- tetragonal NbCsI4Cl2 [I-4m2]: HSEsol cell volume per atom 43 Å³/atom
- La3HfGe2As3 [P63/mcm]: r2SCAN formation energy per atom -1.1 eV per atom
- KAlSiS4 [P422]: r2SCAN density 2.01 g/cc, E_coh 4.23 eV per atom
- Rb2NiPtCl6 [Fm-3m]: r2SCAN+rVV10 cell volume per atom 23 Å³/atom